DFT results

Compound; Space group; System; Method; Result
AuC2SV4 (11-20) surface; P-6m2, no. 187; 4.5 Å thick layer; SevenNet-0 (machine-learned potential); surface energy 1.96 J/m^2
Hf3PdNiSi3 (hafnium palladium nickel silicide); Amm2, no. 38; neutral Pd-on-Hf antisite defect (Pd_Hf) (next to 6 Hf, 4 Pd and 5 Si), supercell size: 48 atoms; r2SCAN meta-GGA; "mean radial shift ⟨Δr⟩ of the defect's first neighbours (negative if inward) -0.005 angstrom; maximum displacement of a host atom from its unrelaxed position 0.121 angstrom"
Au-Ag-Sn compound Au3Ag4Sn2; C2/m, no. 12; -; DFT (PBEsol); "near-Fermi-level density of states (DOS, window half-width ≈ 0.2 eV) 0.322 states/eV per atom; modulus of rigidity (Hill average) 24.18 GPa; Young's modulus (Voigt–Reuss–Hill average) 67.78 GPa; Poisson's ratio ν_H in the Hill approximation 0.402; longitudinal sound velocity v_l (polycrystalline) 3.381 km/s; transverse acoustic velocity v_T in polycrystalline form 1.372 km/s"
Zr2Ti4NbN7 (zirconium titanium niobium nitride); R-3m, no. 166; Sn substitutional on Ti (Sn_Ti) (site 2 of 2), with 8.33% tin; r2SCAN meta-GGA; near-Fermi-level density of states (DOS, window half-width ≈ 0.4 eV) 0.397 states/eV per atom